Calculated properties

- Zr2NbAg, film, in (110) orientation,, about 7 Å thick: DFT (PBEsol) lattice constant a 4.819 Å, unit cell dimension b 6.739 Å, avg. NN distance r_NN 2.850 Å, thickness t measured between outermost atomic centres 4.768 Å
- TiCu3Al2(10-10) surface (P6_3/mmc), 3.5 Å film: DFT-LDA vacuum work function 4.45 eV
- Ga6SbAs5(10-10) surface (P31m), 12.1 Å film: HSE06@PBE calculated minimum direct band gap 1.634 eV
- RbSmSe2 (R-3m): DFT (PBEsol) formation energy -1.59 eV/atom
- Sc4PdAu2Ga (R-3m), In-on-Ga substitution, 1 in 4: r2SCAN+SOC near-Fermi-level density of states (DOS, window half-width ≈ 0.4 eV) 0.639 states/eV per atom
- Ir4Rh3 (I4/mmm): MACE-MPA-0 (machine-learned potential) stiffness matrix element C44 224.7 GPa, ν_H 0.278, polycrystalline longitudinal sound velocity 5.923 km s⁻¹, speed of sound (shear waves, polycrystal) 3.286 km s⁻¹, Θ_D (elastic) 449.3 K
- sodium gallate, film, in (010) orientation,, about 7 Å thick: DFT (PBEsol) lattice constant a 5.309 Å, unit cell dimension b 5.533 Å, avg. NN distance r_NN 1.906 Å, thickness t measured between outermost atomic centres 5.959 Å
- FrNa2Bi (Pmmn): r2SCAN meta-GGA formation energy -0.49 eV/atom